DFT results

We ran ωB97M-V/C-PCM//B3LYP-D4 on H2O2/HCl oxidation of the Ge-Ge bond in Ge(GeH3)3-GeH3, a cluster model of germanium, in water (concerted oxidation pathway, 3 extra explicit waters, 1 mol L⁻¹ pre-associated etchant) (remark: this method missed its lab check; probably too high, as this functional overestimates saddles with a long O-O bond; ωB97M-V's barriers for Ge and SiGe are far above those from measured etch rates) and found that its effective activation Gibbs energy at 25 °C (maximum rise above the lowest preceding minimum, reactants included) is 153.5 kJ mol⁻¹ and its lg(k/s⁻¹) per bond from Eyring theory at 25 °C and c(preassociated etchant) = 1 mol/L is -14.1.

When an O atom (neighbours In at 2.10 Å (which has 4 O), In at 2.11 Å (5 O), In at 2.11 Å (5 O); 2.68 Å from the defect) at an O vacancy holding one H (charge -1; as H on metal; the missing O was bonded to 4 In; nearest metals In at 1.8 Å, In at 2.1 Å, In at 2.5 Å, In at 2.5 Å and Ga at 3.4 Å) in a-InGaZnO (In:Ga:Zn = 4:1:1) is calculated with r²SCAN (remark: not checked against measurements; a learned potential made the glass; it may ionize in a larger cell; metals trap two of the electrons, and in HSE06 such forms are almost never as stable as charge +1; without the cell's charged background, about 0.2 eV higher per unit of positive charge; with the core hole its sign may differ), the initial-state chemical shift of the O 1s binding energy from its mean in the defect-free film is -0.29 eV and the initial-state ΔBE(O 1s) vs. the same atom without the defect is 0.40 eV.